First-principles data

cluster of 4 Ta atoms on W(110), adsorbed without reacting with the surface by r2SCAN+rVV10 (remark: this method missed its lab check) → energy of the heaped or upright form less the flat-lying form 3.01 eV
clean NiSi(010) (Pnma setting, b the shortest axis), Zn atom (in C2H5Zn; bonded to C, and to 2 Si and 2 Ni of the surface) of reacted ZnEt2 (split into C2H5Zn (on Ni and Si) and C2H5 (on Si)), 0.44 nm⁻² coverage by r2SCAN ΔSCF on r2SCAN+rVV10 geometries (remark: not checked against measurements; the thin slab distorts; the surface is metastable, as it has a lower form; other products may be lower) → core-level Zn 2p3/2 binding-energy shift (relative to Zn bonded to 2 C in gaseous ZnEt2, after adding the adsorbate-free surface's work function) -2.47 eV, initial-state part of the Zn 2p3/2 shift (relative to Zn bonded to 2 C in gaseous ZnEt2, after adding the adsorbate-free surface's work function) 0.92 eV, final-state (screening) part of the Zn 2p3/2 shift (relative to Zn bonded to 2 C in gaseous ZnEt2, after adding the adsorbate-free surface's work function) -3.39 eV
reaction OsH$_3$(g) + e⁻ → OsH$_2$(g) + H⁻(g) by r2SCAN-D4//ωB97X-D3(BJ) (remark: not checked against measurements) → thermochemical threshold E$_{th}$(0 K) 2.36 eV
gas-phase dissociative electron attachment e⁻ + Al(nPr)Cl → Al(nPr) + Cl⁻ by r2SCAN-D4//ωB97X-D3(BJ) (remark: not checked against measurements) → thermochemical threshold E$_{th}$(0 K) 0.46 eV
reaction CoF$_2$Cl(g) → CoF$_2$(g) + Cl(g) by B2GP-PLYP-D3(BJ)//ωB97X-D3(BJ) (remark: not checked against measurements) → BDE(0 K) 1.71 eV
H/Si(100)-(2×1) at one H per dimer atom, reaction Si-H* + MoCl5 → Si-Cl* + MoHCl4 at a full inhibitor layer of butylphosphonic acid (bound by BuPO3H2 + H* → PC4H10O3* + H2; 5.1 per nm²), slab cell with a surface area of 1.18 nm² by rev-vdW-DF2//r2SCAN+rVV10 (remark: not checked against measurements; a surface atom is drawn up, over an unknown barrier; from a constrained structure, not a true saddle; other bonds change too) → transition-state energy relative to the separated reactants 2.26 eV, transition-state energy relative to the adsorbed state 2.84 eV, transition-state energy difference between the inhibited and uninhibited surfaces (inhibited − uninhibited, each at its best site) 2.33 eV
V_O near the SiO$_2$/4H-SiC interface, polar (0001) and (000-1) faces, depth 2.6 Å in a-SiO$_2$ from interface 1, on Si-face 4H-SiC (0001), site with 2 Si bonds by HISS (remark: one site in one model; the carrier is trapped on other atoms nearby; not converged with the cell's size; the same calculation in HSE06 missed its lab check) → U_eff (q = +1) -0.82 eV
TaF$_2$⁺ + OH + 2e⁻ channel in electron ionization of gas-phase TaF$_2$(OH) by CCSD(T)//ωB97X-D3(BJ) (remark: not checked against measurements) → thermochemical threshold E$_{th}$(0 K) 13.71 eV
the reaction O2* → 2 O* on Rh(111) precovered with 1.9 (EtCp) per nm², 1.57 nm² cell by optB88-vdW//rev-vdW-DF2 (remark: the same calculation in rev-vdW-DF2 missed its lab check on clean surfaces' barriers) → transition-state energy relative to the adsorbed reactant 0.05 eV, reverse barrier height, E$_b$,rev, from products at infinite separation on the surface 2.39 eV
fluorinated w-ZnO(10$\bar{1}$0) (11.9 F/nm²), ligand transfer F* + AlCl(CH3)2 → Cl* + AlF(CH3)2, which hands Cl to a top Zn atom (originally bonded to 4 F and 1 O; already with 1 Cl in place of as many F), A = 1.34 nm² per surface cell by transition-state theory on rev-vdW-DF2//r2SCAN+rVV10 (remark: r2SCAN+rVV10 missed its lab check on barriers; a higher saddle may lie on the way; a lower path may exist; the products lie above the transition state; the surface is metastable, as it has a lower form) → log10 k$_{ads}$→TS (s⁻¹) at 150 °C, adsorbed state as reactant 11.0, log10 k$_{ads}$→TS (s⁻¹) at 250 °C, adsorbed state as reactant 11.3, log10 k$_{ads}$→TS (s⁻¹) at 350 °C, adsorbed state as reactant 11.5
t-ZrO$_2$:Sr (P42/nmc) with 3.12% Sr on the cation sublattice and 1.56% charge-compensating V_O on the O sublattice, film constrained in plane to the (111) net of the polar phase, biaxially strained by -3%, own lowest-energy orientation, alloy modeled by one Zr$_{31}$SrO$_{63}$ SQS by DFT (LDA) (remark: not checked against measurements; the tetragonal cell is distorted, and is tetragonal only on average) → mean electronic dielectric constant 5.34
reactant complex of the gas-phase reaction HfCpCl3 + cyclo[OSiH2OSiH2] → Hf(OSiH2OSiH2(cyclo[CHCHCHCHCH]))Cl3, singlet; second reactant: a molecular model of a siloxane ring of two Si; surface modeled: silica by r2SCAN-D4//ωB97X-D3(BJ) (remark: not checked against measurements) → ΔH_298 with respect to the isolated reactants -65.0 kJ/mol